Relaxed structures from a DFT study of the reaction O-Si(SiCl3)Cl2* + NH3 → O-SiCl2(NH2)* + SiHCl3 (co-reactant's ligand exchange; following O-H* + Si2Cl6 → O-Si(SiCl3)Cl2* + HCl; the grafted Si is bonded to one O of the surface; SiCl3 = trichlorosilyl) on α-cristobalite SiO2(101) with 4.9 single silanols per nm²

They can include metastable forms, forms that only their symmetry keeps from distorting, and reference structures, such as a clean host or a free molecule. Many lattices were held, and may come from another functional. Learned potentials proposed many of the starting structures, and made any amorphous part.

A slab (2 Cl, 17 H, 1 N, 64 O and 33 Si atoms), relaxed in r2SCAN+rVV10 with the first 40 atoms held:
117
Lattice="12.8567 0 0 -2.0524 12.6918 0 0 0 27.5" pbc="T T F"
H 7.08 2.814 6
H 3.353 5.987 6
H -0.375 9.16 6
H 8.755 12.333 6
H 1.73 0.184 6.474
H 10.859 3.357 6.474
H 7.132 6.53 6.474
H 3.405 9.703 6.474
O 5.86 1.102 7.332
O 2.133 4.275 7.332
O 11.262 7.448 7.332
O 7.535 10.621 7.332
Si 6.589 2.542 7.355
Si 2.862 5.715 7.355
Si -0.866 8.888 7.355
Si 8.264 12.061 7.355
Si 2.254 0.294 7.843
O 9.266 0.518 7.774
Si 11.383 3.467 7.843
O 5.539 3.691 7.774
Si 7.656 6.64 7.843
O 1.812 6.864 7.774
Si 3.929 9.813 7.843
O 10.942 10.037 7.774
O 0 2.816 7.898
O 9.129 5.989 7.898
O 5.402 9.162 7.898
O 1.675 12.335 7.898
Si 5.232 0.017 8.345
O 2.383 1.84 8.29
Si 1.505 3.19 8.345
O 11.512 5.013 8.29
Si 10.634 6.363 8.345
O 7.785 8.186 8.29
Si 6.907 9.536 8.345
O 4.058 11.358 8.29
O 7.806 2.577 8.414
O 4.078 5.75 8.414
O 0.351 8.923 8.414
O 9.48 12.096 8.414
Si 9.109 1.722 8.849
O 10.409 2.679 8.864
Si 5.378 4.892 8.854
O 6.679 5.849 8.865
Si 1.649 8.065 8.854
O 2.955 9.019 8.868
Si 10.776 11.237 8.853
O -0.773 12.189 8.867
O 5.255 0.631 9.84
O 1.538 3.834 9.822
O 10.667 7.018 9.817
O 6.915 10.162 9.832
O 8.941 1.152 10.35
O 10.535 10.667 10.343
O 5.192 4.312 10.351
O 1.445 7.49 10.351
O 0.122 2.139 11.233
O 9.179 5.366 11.203
Si 4.591 0.391 11.29
Si 0.878 3.571 11.266
Si 9.984 6.771 11.252
O 5.455 8.546 11.311
Si 6.266 9.95 11.29
O 1.738 11.678 11.277
O 3.589 1.615 11.62
O -0.161 4.763 11.6
O 8.973 7.98 11.591
O 5.278 11.186 11.615
Si 9.435 1.401 11.872
Si 5.673 4.527 11.885
Si 1.916 7.682 11.888
Si 11.057 10.845 11.867
O -0.334 10.196 12.009
O 10.894 0.771 12.14
O 7.149 3.923 12.131
O 3.389 7.061 12.115
O 9.558 2.97 12.228
O 5.783 6.098 12.248
O 2.04 9.24 12.297
O -1.654 12.405 12.264
O 5.752 0.414 12.424
Si 12.452 1.108 12.378
O 2.038 3.608 12.393
Si 8.692 4.326 12.353
O 11.14 6.759 12.384
Si 4.924 7.457 12.392
O 7.438 9.967 12.402
Si 1.183 10.614 12.377
Si -0.4 5.889 12.741
Si 5.074 12.321 12.748
O 8.361 0.661 12.824
Si 3.358 2.745 12.76
O 4.631 3.742 12.842
O 0.872 6.885 12.836
Si 8.746 9.086 12.757
O 10.026 10.071 12.849
O -0.163 1.797 13.836
O 8.921 5.022 13.812
O 1.319 11.281 13.842
O 5.063 8.07 13.899
H 0.745 1.747 14.173
O 2.998 2.047 14.186
H 9.827 4.974 14.153
O -0.758 5.168 14.159
H 5.965 8.208 14.223
O 8.393 8.346 14.163
O 4.956 11.596 14.185
H -0.391 4.29 14.314
H 8.712 7.443 14.284
H 3.472 1.243 14.435
H 1.91 10.804 14.477
H 3.575 9.226 15.008
N 3.213 10.043 15.503
Si 4.356 11.308 15.638
Cl 5.429 0.25 16.366
H 2.764 9.747 16.362
Cl 5.906 10.89 16.885

A slab (2 Cl, 17 H, 1 N, 64 O and 33 Si atoms), relaxed in r2SCAN+rVV10 with the first 40 atoms held:
117
Lattice="12.8567 0 0 -2.0524 12.6918 0 0 0 27.5" pbc="T T F"
H 7.08 2.814 6
H 3.353 5.987 6
H -0.375 9.16 6
H 8.755 12.333 6
H 1.73 0.184 6.474
H 10.859 3.357 6.474
H 7.132 6.53 6.474
H 3.405 9.703 6.474
O 5.86 1.102 7.332
O 2.133 4.275 7.332
O 11.262 7.448 7.332
O 7.535 10.621 7.332
Si 6.589 2.542 7.355
Si 2.862 5.715 7.355
Si -0.866 8.888 7.355
Si 8.264 12.061 7.355
Si 2.254 0.294 7.843
O 9.266 0.518 7.774
Si 11.383 3.467 7.843
O 5.539 3.691 7.774
Si 7.656 6.64 7.843
O 1.812 6.864 7.774
Si 3.929 9.813 7.843
O 10.942 10.037 7.774
O 0 2.816 7.898
O 9.129 5.989 7.898
O 5.402 9.162 7.898
O 1.675 12.335 7.898
Si 5.232 0.017 8.345
O 2.383 1.84 8.29
Si 1.505 3.19 8.345
O 11.512 5.013 8.29
Si 10.634 6.363 8.345
O 7.785 8.186 8.29
Si 6.907 9.536 8.345
O 4.058 11.358 8.29
O 7.806 2.577 8.414
O 4.078 5.75 8.414
O 0.351 8.923 8.414
O 9.48 12.096 8.414
Si 10.78 11.239 8.849
Si 9.109 1.722 8.85
O 10.41 2.677 8.864
Si 5.377 4.892 8.858
O 6.68 5.849 8.865
Si 1.643 8.064 8.852
O 2.956 9.012 8.87
O -0.772 12.192 8.867
O 5.272 0.634 9.837
O 1.553 3.843 9.817
O 10.668 7.019 9.817
O 6.919 10.12 9.853
O 1.367 7.502 10.338
O 10.567 10.671 10.345
O 8.943 1.157 10.356
O 5.193 4.314 10.357
O 0.148 2.124 11.2
O 9.204 5.352 11.206
Si 4.635 0.365 11.291
Si 0.898 3.558 11.256
Si 10.01 6.755 11.26
Si 6.307 9.913 11.331
O 1.828 11.625 11.275
O 5.503 8.518 11.423
O 3.593 1.552 11.63
O -0.154 4.73 11.604
O 9 7.96 11.626
O 5.324 11.16 11.643
Si 9.458 1.397 11.874
Si 5.674 4.51 11.895
O 3.39 6.966 11.895
Si 1.924 7.626 11.852
Si -1.744 10.859 11.857
O -0.278 10.209 12.007
O 10.922 0.765 12.117
O 7.16 3.911 12.114
O 9.571 2.963 12.247
O 5.766 6.065 12.309
O 2.07 9.175 12.311
O -1.608 12.418 12.261
O 5.803 0.409 12.415
Si 12.477 1.111 12.357
O 2.061 3.577 12.381
Si 8.698 4.318 12.355
O 11.176 6.743 12.379
Si 4.857 7.404 12.422
O 7.499 9.96 12.432
Si 1.255 10.567 12.364
Si -0.378 5.857 12.748
O 8.408 0.638 12.84
Si 3.368 2.699 12.754
O 4.65 3.679 12.837
O 0.908 6.833 12.836
Si 8.825 9.09 12.772
O 10.088 10.092 12.842
Si 5.114 12.308 12.758
O -0.15 1.819 13.809
O 8.906 5.028 13.81
O 1.405 11.283 13.822
O 4.696 7.917 13.928
H 0.759 1.788 14.144
O 2.996 1.991 14.176
H 9.812 5.003 14.155
O -0.748 5.134 14.16
O 8.614 8.406 14.233
O 4.947 11.603 14.201
H 3.371 1.117 14.338
H -0.422 4.235 14.29
H 8.601 7.441 14.268
H 5.295 8.505 14.442
H 1.869 10.81 14.522
H 7.059 9.594 15.203
N 6.125 9.603 15.607
Si 5.241 11.06 15.672
H 6.134 9.05 16.456
Cl 3.453 10.603 16.555
Cl 6.126 12.531 16.759

A slab (2 Cl, 17 H, 1 N, 64 O and 33 Si atoms), relaxed in r2SCAN+rVV10 with the first 40 atoms held:
117
Lattice="12.8567 0 0 -2.0524 12.6918 0 0 0 27.5" pbc="T T F"
H 7.08 2.814 6
H 3.353 5.987 6
H -0.375 9.16 6
H 8.755 12.333 6
H 1.73 0.184 6.474
H 10.859 3.357 6.474
H 7.132 6.53 6.474
H 3.405 9.703 6.474
O 5.86 1.102 7.332
O 2.133 4.275 7.332
O 11.262 7.448 7.332
O 7.535 10.621 7.332
Si 6.589 2.542 7.355
Si 2.862 5.715 7.355
Si -0.866 8.888 7.355
Si 8.264 12.061 7.355
Si 2.254 0.294 7.843
O 9.266 0.518 7.774
Si 11.383 3.467 7.843
O 5.539 3.691 7.774
Si 7.656 6.64 7.843
O 1.812 6.864 7.774
Si 3.929 9.813 7.843
O 10.942 10.037 7.774
O 0 2.816 7.898
O 9.129 5.989 7.898
O 5.402 9.162 7.898
O 1.675 12.335 7.898
Si 5.232 0.017 8.345
O 2.383 1.84 8.29
Si 1.505 3.19 8.345
O 11.512 5.013 8.29
Si 10.634 6.363 8.345
O 7.785 8.186 8.29
Si 6.907 9.536 8.345
O 4.058 11.358 8.29
O 7.806 2.577 8.414
O 4.078 5.75 8.414
O 0.351 8.923 8.414
O 9.48 12.096 8.414
Si 9.108 1.721 8.853
O 10.41 2.676 8.865
Si 5.377 4.891 8.855
O 6.68 5.847 8.866
Si 1.647 8.066 8.852
O 2.956 9.015 8.869
Si 10.778 11.239 8.85
O -0.772 12.191 8.867
O 5.265 0.636 9.833
O 1.548 3.837 9.82
O 10.667 7.009 9.821
O 6.922 10.153 9.839
O 10.558 10.668 10.343
O 8.931 1.155 10.356
O 5.179 4.315 10.353
O 1.412 7.507 10.351
O 0.14 2.118 11.208
O 9.214 5.323 11.206
Si 4.625 0.367 11.286
Si 0.892 3.552 11.26
Si 10.003 6.738 11.261
O 5.511 8.488 11.295
Si 6.3 9.905 11.307
O 1.804 11.632 11.269
O 3.589 1.559 11.624
O -0.153 4.731 11.607
O 8.984 7.934 11.62
O 5.29 11.117 11.66
Si 9.437 1.369 11.882
Si 5.665 4.501 11.888
Si 1.914 7.655 11.881
Si 11.086 10.847 11.863
O 3.387 7.014 12.031
O -0.299 10.206 12.012
O 10.909 0.753 12.109
O 7.148 3.902 12.1
O 9.545 2.933 12.272
O 5.76 6.06 12.3
O 2.05 9.201 12.344
O -1.63 12.406 12.271
O 5.797 0.405 12.4
Si 12.46 1.102 12.36
O 2.054 3.575 12.386
Si 8.688 4.3 12.355
O 11.166 6.732 12.384
Si 4.911 7.432 12.365
O 7.477 9.918 12.414
Si 1.225 10.593 12.374
O 8.396 0.588 12.839
Si 3.362 2.696 12.756
O 4.638 3.687 12.84
Si -0.385 5.854 12.752
O 0.892 6.845 12.842
Si 8.801 9.058 12.777
O 10.062 10.069 12.837
Si 5.085 12.274 12.771
O -0.173 1.813 13.812
O 8.872 5.021 13.808
O 5.077 8.149 13.813
O 1.363 11.323 13.823
H 0.73 1.765 14.161
O 3 1.985 14.177
H 9.769 5.002 14.172
O -0.735 5.13 14.168
H 8.544 7.387 14.231
O 8.603 8.351 14.224
O 4.85 11.599 14.214
H 3.369 1.106 14.333
H -0.424 4.223 14.287
H 4.463 7.954 14.527
H 1.861 10.862 14.513
H 6.835 9.406 15.142
Si 5.117 10.977 15.665
N 6.542 10.124 15.794
Cl 3.399 9.844 16.027
H 7.081 10.125 16.643
Cl 5.107 12.43 17.084

A slab (2 Cl, 17 H, 1 N, 64 O and 33 Si atoms), relaxed in r2SCAN+rVV10 with the first 40 atoms held:
117
Lattice="12.8567 0 0 -2.0524 12.6918 0 0 0 27.5" pbc="T T F"
H 7.08 2.814 6
H 3.353 5.987 6
H -0.375 9.16 6
H 8.755 12.333 6
H 1.73 0.184 6.474
H 10.859 3.357 6.474
H 7.132 6.53 6.474
H 3.405 9.703 6.474
O 5.86 1.102 7.332
O 2.133 4.275 7.332
O 11.262 7.448 7.332
O 7.535 10.621 7.332
Si 6.589 2.542 7.355
Si 2.862 5.715 7.355
Si -0.866 8.888 7.355
Si 8.264 12.061 7.355
Si 2.254 0.294 7.843
O 9.266 0.518 7.774
Si 11.383 3.467 7.843
O 5.539 3.691 7.774
Si 7.656 6.64 7.843
O 1.812 6.864 7.774
Si 3.929 9.813 7.843
O 10.942 10.037 7.774
O 0 2.816 7.898
O 9.129 5.989 7.898
O 5.402 9.162 7.898
O 1.675 12.335 7.898
Si 5.232 0.017 8.345
O 2.383 1.84 8.29
Si 1.505 3.19 8.345
O 11.512 5.013 8.29
Si 10.634 6.363 8.345
O 7.785 8.186 8.29
Si 6.907 9.536 8.345
O 4.058 11.358 8.29
O 7.806 2.577 8.414
O 4.078 5.75 8.414
O 0.351 8.923 8.414
O 9.48 12.096 8.414
Si 9.108 1.721 8.85
O 10.409 2.677 8.866
Si 5.378 4.892 8.855
O 6.68 5.849 8.865
Si 1.65 8.067 8.856
O 2.955 9.02 8.868
Si 10.777 11.238 8.851
O -0.773 12.19 8.868
O 5.257 0.642 9.832
O 1.535 3.834 9.823
O 10.669 7.015 9.818
O 6.919 10.16 9.834
O 10.541 10.665 10.342
O 8.933 1.15 10.352
O 5.194 4.306 10.351
O 1.442 7.512 10.36
O 0.103 2.153 11.239
O 9.178 5.367 11.21
Si 9.981 6.774 11.25
Si 4.59 0.402 11.278
Si 0.87 3.58 11.267
O 5.459 8.54 11.307
Si 6.267 9.942 11.293
O 1.739 11.685 11.263
O 3.579 1.618 11.605
O -0.16 4.778 11.6
O 8.972 7.987 11.579
O 5.278 11.182 11.61
Si 9.423 1.395 11.877
Si 5.666 4.53 11.887
Si 1.92 7.696 11.899
Si 11.053 10.853 11.866
O -0.334 10.211 12.025
O 10.883 0.768 12.146
O 7.142 3.925 12.144
O 3.389 7.071 12.109
O 9.544 2.964 12.234
O 5.774 6.097 12.246
O 2.032 9.255 12.325
O -1.659 12.416 12.254
O 5.753 0.425 12.406
Si 12.44 1.114 12.378
O 2.03 3.609 12.396
Si 8.686 4.327 12.359
O 11.134 6.768 12.385
Si 4.925 7.464 12.406
O 7.436 9.959 12.411
Si 1.186 10.63 12.367
Si -0.403 5.904 12.742
Si 5.06 12.312 12.742
O 8.353 0.65 12.836
Si 3.35 2.742 12.751
O 4.622 3.737 12.839
O 0.868 6.899 12.84
Si 8.751 9.082 12.758
O 10.022 10.082 12.845
O -0.176 1.793 13.842
O 8.926 5.017 13.82
O 1.326 11.374 13.808
O 5.053 8.069 13.901
H 9.846 5.008 14.129
H 0.737 1.76 14.166
O 3.001 2.018 14.17
O -0.773 5.183 14.158
H 8.701 7.397 14.232
O 8.451 8.327 14.164
O 4.886 11.591 14.172
H 3.398 1.153 14.332
H -0.381 4.32 14.334
H 5.931 8.26 14.255
H 1.748 10.896 14.534
Si 4.82 11.353 15.75
Cl 3.205 10.188 16.239
H 7.258 0.919 16.289
Cl 6.474 10.273 16.267
N 6.673 0.135 16.542
H 6.418 0.166 17.517

A slab (2 Cl, 17 H, 1 N, 64 O and 33 Si atoms), relaxed in r2SCAN+rVV10 with the first 40 atoms held:
117
Lattice="12.8567 0 0 -2.0524 12.6918 0 0 0 27.5" pbc="T T F"
H 7.08 2.814 6
H 3.353 5.987 6
H -0.375 9.16 6
H 8.755 12.333 6
H 1.73 0.184 6.474
H 10.859 3.357 6.474
H 7.132 6.53 6.474
H 3.405 9.703 6.474
O 5.86 1.102 7.332
O 2.133 4.275 7.332
O 11.262 7.448 7.332
O 7.535 10.621 7.332
Si 6.589 2.542 7.355
Si 2.862 5.715 7.355
Si -0.866 8.888 7.355
Si 8.264 12.061 7.355
Si 2.254 0.294 7.843
O 9.266 0.518 7.774
Si 11.383 3.467 7.843
O 5.539 3.691 7.774
Si 7.656 6.64 7.843
O 1.812 6.864 7.774
Si 3.929 9.813 7.843
O 10.942 10.037 7.774
O 0 2.816 7.898
O 9.129 5.989 7.898
O 5.402 9.162 7.898
O 1.675 12.335 7.898
Si 5.232 0.017 8.345
O 2.383 1.84 8.29
Si 1.505 3.19 8.345
O 11.512 5.013 8.29
Si 10.634 6.363 8.345
O 7.785 8.186 8.29
Si 6.907 9.536 8.345
O 4.058 11.358 8.29
O 7.806 2.577 8.414
O 4.078 5.75 8.414
O 0.351 8.923 8.414
O 9.48 12.096 8.414
Si 9.106 1.721 8.848
Si 5.376 4.892 8.847
O 10.408 2.677 8.867
O 6.682 5.844 8.867
Si 1.652 8.065 8.855
O 2.955 9.021 8.867
Si 10.777 11.238 8.853
O -0.774 12.191 8.867
O 5.247 0.645 9.832
O 1.552 3.826 9.824
O 10.675 6.987 9.833
O 6.92 10.175 9.829
O 8.915 1.155 10.348
O 5.166 4.294 10.331
O 10.551 10.671 10.348
O 1.466 7.489 10.354
Si 4.614 0.404 11.297
O 0.119 2.16 11.261
Si 0.91 3.574 11.276
O 9.256 5.336 11.3
Si 10.042 6.752 11.292
O 5.544 8.499 11.298
Si 6.302 9.927 11.298
O 1.776 11.681 11.291
O 3.599 1.612 11.646
O -0.11 4.782 11.606
O 9.022 7.953 11.628
O 5.28 11.123 11.663
Si 5.7 4.494 11.844
Si 9.446 1.342 11.864
Si 1.989 7.673 11.879
Si 11.096 10.845 11.864
O 10.915 0.708 12.048
O 7.167 3.829 12.012
O -0.293 10.19 11.987
O 3.462 7.045 12.065
O 5.858 6.054 12.216
O 9.568 2.903 12.285
Si 8.685 4.253 12.348
O 2.088 9.233 12.288
O -1.622 12.403 12.275
O 5.806 0.434 12.39
Si 12.454 1.088 12.366
O 2.069 3.589 12.401
O 11.206 6.756 12.417
Si 4.999 7.419 12.384
O 7.494 9.966 12.389
Si 1.226 10.598 12.365
O 8.409 0.58 12.836
Si 3.403 2.753 12.784
O 4.682 3.737 12.842
Si -0.318 5.897 12.762
O 0.959 6.878 12.845
Si 8.795 9.087 12.767
Si 5.08 12.285 12.769
O 10.08 10.064 12.853
O 8.834 4.958 13.826
O 1.347 11.294 13.824
O -0.138 1.684 13.858
O 5.128 7.996 13.888
H -0.343 2.611 14.032
O -0.541 5.123 14.18
H 6.006 8.232 14.212
O 8.451 8.371 14.188
O 4.875 11.602 14.219
O 3.248 2.101 14.263
H 8.775 7.471 14.306
H 2.411 1.649 14.432
H 8.383 4.511 14.549
H 11.442 5.231 14.568
H 1.666 10.775 14.574
H 4.853 0.968 15.085
N 5.611 0.751 15.726
Si 4.354 11.966 15.701
Cl 3.23 10.334 16.285
H 5.49 1.238 16.601
Cl 5.91 12.059 17.008
